DFT results

PBEsol predicts that Co (P63/mmc) (in shear on (11-20) along [0001], other stresses relaxed) (remark: past the first instability in PBEsol) has a stiffness of the softest long-wavelength acoustic wave (at 12.2% shear strain) of -67.7 GPa and a stiffness of the softest long-wavelength acoustic wave (at 14% shear strain) of -365.7 GPa.

r2SCAN gives AlAs (F-43m) (in biaxial tension in (111), equal strains in the plane, free along its normal) a stiffness of the softest long-wavelength acoustic wave (at 16% biaxial strain) of 17.3 GPa.

r2SCAN predicts that BaF2 (Fm-3m) (cubic fluorite phase, [111] tensile loading, zero lateral and shear stresses) has a stiffness of the softest long-wavelength acoustic wave (at 12.5% tensile strain) of 10.6 GPa.

r2SCAN predicts that NiGe (Pnma) (MnP-type phase, cell edges b < a < c, stretched along [100] with zero transverse and shear stresses) has a stiffness of the softest long-wavelength acoustic wave (at 22.5% tensile strain) of 6.7 GPa.